{"formula": "zirconium tin sulfide (Zr5Sn3S)", "sg": "P63/mcm, hexagonal", "case": "neutral zirconium vacancy defect (VZr) (8-fold site), 36-atom supercell, elemental reference states", "xc": "r2SCAN", "ΔE_f [eV]": 2.70}
{"formula": "UB2C", "sg": "Pmma", "case": "neutral B-on-C antisite, 32-atom cell, from the pure elements", "xc": "rVV10", "remark": "doubtful: it includes the strain energy of another functional's geometry", "ΔE_f [eV]": 0.83}
{"formula": "NbW3S2Se6", "sg": "Imm2, orthorhombic", "case": "neutral selenium vacancy defect (VSe) (site 1 of 3), 24-atom supercell, elemental reference states", "xc": "HSE06+D3(BJ)", "remark": "doubtful: it includes the strain energy of another functional's geometry", "ΔE_f [eV]": 3.28}
{"formula": "Hf3Ti2Se10", "sg": "P-3m1", "case": "neutral Hf vacancy (site 1 of 2), 45-atom cell, from the pure elements", "xc": "optB88-vdW", "remark": "doubtful: it includes the strain energy of another functional's geometry", "ΔE_f [eV]": 6.97}
{"formula": "Hf4RhAu intermetallic", "sg": "P4/mmm, tetragonal", "case": "neutral hafnium on the rhodium site (HfRh), 24-atom supercell, elemental reference states", "xc": "PBEsol", "ΔE_f [eV]": 3.37}
{"formula": "PtPbAsO6", "sg": "P312, trigonal", "case": "neutral interstitial platinum (Pt_i), 27-atom supercell, elemental reference states", "xc": "r2SCAN", "ΔE_f [eV]": 2.29}
{"formula": "ScAuO3", "sg": "Cmmm", "case": "neutral Sc vacancy, 30-atom cell, from the pure elements", "xc": "r2SCAN", "ΔE_f [eV]": 13.20}
{"formula": "hafnium vanadium fluoride (HfVF6)", "sg": "Fm-3m, cubic", "case": "neutral fluorine vacancy defect (Va_F), 32-atom supercell, elemental reference states", "xc": "r2SCAN", "ΔE_f [eV]": 6.69}
{"formula": "ordered InP0.5As0.25Sb0.25", "sg": "P-4m2, tetragonal", "case": "neutral arsenic on the phosphorus site (AsP), 32-atom supercell, elemental reference states", "xc": "r2SCAN+SOC", "ΔE_f [eV]": -0.09}
{"formula": "Zr6B2CS3", "sg": "P-1, triclinic", "case": "neutral sulfur vacancy defect (VS) (site 1 of 2), 36-atom supercell, elemental reference states", "xc": "SevenNet-l3i5 (machine-learned potential)", "ΔE_f [eV]": 3.39}
{"formula": "Hf6C3N2O", "sg": "P-1", "case": "neutral C vacancy (site 2 of 2), 36-atom cell, from the pure elements", "xc": "r2SCAN", "ΔE_f [eV]": 2.93}
{"formula": "Ca2Pb intermetallic", "sg": "Pnma, orthorhombic", "case": "neutral calcium vacancy defect (VCa) (4-fold site), Pb-rich case, periodic cell with 24 atoms", "xc": "PET-OMat-S (machine-learned potential)", "ΔE_f [eV]": 0.80}